Simulation summary

Q: What does HSE06 hybrid DFT give for Lu6WO12 (R-3)?
A: The calculated smallest direct gap is 4.42 eV.

Q: What does HSE06 hybrid DFT give for WMo3Se8 (P-6m2)?
A: The calculated smallest direct gap is 1.69 eV.

Q: What does HSE06 hybrid DFT give for BaCaSi (Pnma)?
A: The calculated smallest direct gap is 0.66 eV.

Task: estimate the HSEsol result for Cu2MnI4 (I-42m).
Answer: calculated smallest direct gap 3.20 eV, calculated density 5.21 g/cc and energy above the lowest-energy combination of other phases 29 meV per atom

Q: What does r2SCAN meta-GGA give for Mg(BF4)F (C2/c)?
A: The calculated smallest direct gap is 8.52 eV.

Task: estimate the HSE06 hybrid DFT result for Li2S (P63/mmc).
Answer: calculated smallest direct gap 4.67 eV

Task: estimate the HSE06 hybrid DFT result for Ba2Sb2O7 (Imma).
Answer: calculated smallest direct gap 3.28 eV

Task: estimate the HSE06 hybrid DFT result for Sr3Al2As4 (C2/c).
Answer: calculated smallest direct gap 1.78 eV and calculated band gap with SOC 1.74 eV